Simulation summary

Compound	Space group	System	Theory	Formation energy [eV/atom]
koutekite (Cu$_{5}$As$_{2}$)	-	-	r2SCAN	0.05
Zr12(CN)C7N4	No. 156	spin polarization neglected	r2SCAN	-1.23